Computed values

When ruthenium (Ru) in Fm-3m, #225 (in compression along [111], other stresses relaxed) is calculated with DFT (r2SCAN), the volume change (at 0.8% compressive strain) is -0.5 %, the volume change (at 2% compressive strain) is -1.2 % and the volume change (at 4% compressive strain) is -2.3 %.